Calculated properties

Within r²SCAN+rVV10, Al2TeSe2 [I41md, tetragonal] is found to have a mass density of 4.00 g/cm^3, a decomposition energy ΔEd (compound minus competing phases) of -15 meV atom⁻¹ and an E_coh per atom of 3.93 eV/atom. Within r²SCANh, Cu2SrSi2 [I4/mmm, tetragonal] is found to have a mass density of 5.21 g/cm^3 and a decomposition energy ΔEd (compound minus competing phases) of 31 meV atom⁻¹. BaCuH [P63/mmc] was studied in r2SCAN meta-GGA, where its mass density equals 4.97 g/cm^3, its decomposition energy ΔEd (compound minus competing phases) equals 104 meV atom⁻¹, its E_coh per atom equals 2.99 eV/atom and its N(EF) equals 0.63 per eV per atom. BaLaHOF2 [P21/m] was studied in r²SCAN+rVV10, where its mass density equals 5.64 g/cm^3, its decomposition energy ΔEd (compound minus competing phases) equals 52 meV atom⁻¹ and its E_coh per atom equals 5.52 eV/atom. Within r2SCAN meta-GGA, CsIrPtSiAs [C2221] is found to have a mass density of 8.54 g/cm^3, an E_coh per atom of 4.74 eV/atom and a N(EF) of 0.283 per eV per atom. TaScCd2O6 [P21/c, monoclinic] was studied in r2SCAN meta-GGA, where its mass density equals 7.59 g/cm^3, its decomposition energy ΔEd (compound minus competing phases) equals -4 meV atom⁻¹ and its E_coh per atom equals 5.71 eV/atom. wadeite-type TiTl2Si3O9 was studied in r²SCAN+rVV10, where its mass density equals 5.67 g/cm^3 and its E_coh per atom equals 6.03 eV/atom. Re3RuNi2O11F [P-1, triclinic] was studied in r2SCAN meta-GGA, where its mass density equals 8.63 g/cm^3, its decomposition energy ΔEd (compound minus competing phases) equals 66 meV atom⁻¹, its E_coh per atom equals 5.46 eV/atom and its N(EF) equals 0.19 per eV per atom. Within r2SCAN meta-GGA, LaLi3As2 [P-3m1, trigonal] is found to have a mass density of 4.45 g/cm^3, a decomposition energy ΔEd (compound minus competing phases) of -19 meV atom⁻¹ and an E_coh per atom of 3.58 eV/atom. Within r2SCAN meta-GGA, NbN [P-62m] is found to have a mass density of 7.75 g/cm^3, a decomposition energy ΔEd (compound minus competing phases) of -103 meV atom⁻¹, an E_coh per atom of 6.95 eV/atom and a N(EF) of 0.12 per eV per atom. When NbN (NaCl type, Fm-3m) is measured, the cohesive energy is 7.405 eV per atom. When NbN (phase not stated) is measured, the density is 8.4 g/cm³ (298 K). Ba7InV16O64Se8 [Pmn21, orthorhombic] was studied in r2SCAN meta-GGA, where its mass density equals 4.35 g/cm^3, its E_coh per atom equals 5.33 eV/atom and its N(EF) equals 0.071 per eV per atom. Within r²SCAN+rVV10, AlMgAgS3 [Cc, monoclinic] is found to have a mass density of 3.27 g/cm^3, a decomposition energy ΔEd (compound minus competing phases) of 32 meV atom⁻¹ and an E_coh per atom of 4.13 eV/atom. Within r²SCAN+rVV10, Pt2KB [P4/mmm, tetragonal] is found to have a mass density of 8.43 g/cm^3, an E_coh per atom of 5.09 eV/atom and a N(EF) of 0.277 per eV per atom. Within r2SCAN meta-GGA, Ni12CoMgSi11 [Pmm2, orthorhombic] is found to have a mass density of 6.01 g/cm^3, an E_coh per atom of 4.91 eV/atom and a N(EF) of 0.499 per eV per atom. BaIrO4 [P-1] was studied in r2SCAN meta-GGA, where its mass density equals 6.62 g/cm^3, its decomposition energy ΔEd (compound minus competing phases) equals 71 meV atom⁻¹ and its E_coh per atom equals 5.00 eV/atom. MoV7Ta7PoO40 [Cm, monoclinic] was studied in r²SCANh, where its mass density equals 4.69 g/cm^3 and its decomposition energy ΔEd (compound minus competing phases) equals 25 meV atom⁻¹.